Zn_5/TiN(100) (clean surface), not reacted with the substrate | PBEsol (remark: the same calculation in r2SCAN+rVV10 missed its lab check; a larger cell may hold a lower, longer shape) | ΔE(upright or heaped − flat-lying): -0.05 eV
Bi_3/θ-TaN(0001):NH (1 ML, on the next N sites), not reacted with the substrate | RPBE (remark: the same calculation in r2SCAN+rVV10 missed its lab check; an idealized termination) | ΔE(upright or heaped − flat-lying): 0.00 eV
a 6-atom Bi cluster on bare Ge(100), with buckled dimers (p(2×2)), unreacted with the surface | r²SCAN+rVV10 (remark: this method missed its lab check; may include a change of the surface itself) | ΔE(upright or heaped − flat-lying): 0.44 eV
Fe_4/ZrN(100) (clean surface), not reacted with the substrate | RPBE (remark: the same calculation in r2SCAN+rVV10 missed its lab check; its magnetic state differs between methods) | ΔE(upright or heaped − flat-lying): 0.07 eV